First-principles data

| compound | symmetry | functional | result |
|---|---|---|---|
| MoNiCuAl | Pmmm | r²SCAN | N(E) within ~0.4 eV of EF 0.907 states/eV per atom |
| rhombohedral GaInS3 | R32, rhombohedral | GGA-PBEsol | hole effective mass (harmonic mean over directions) 0.621 m_0; arithmetic mean of the Voigt and Reuss shear moduli 27.59 GPa; Young's modulus (Voigt–Reuss–Hill average) 74.82 GPa; C11 138.1 GPa; C12 79.69 GPa |
| monoclinic PtS4Sn | C2/m, monoclinic | PBE+D3(BJ) | formation energy -0.52 eV per atom |
| PtCuAl3 | P3m1 | GGA-PBE | mean atomic volume 15.8 Å3/atom |